orthorhombic ScPSe [Pnma] by r2SCAN meta-GGA -> ρ 4.66 g/cm3, energy above the convex hull of competing phases 59 meV/atom, cohesive energy 4.72 eV/atom, electronic DOS g(EF) 0.01 per eV per atom
Be2TeSe [Pmc21] by r2SCAN+rVV10 -> enthalpy of formation -0.66 eV/atom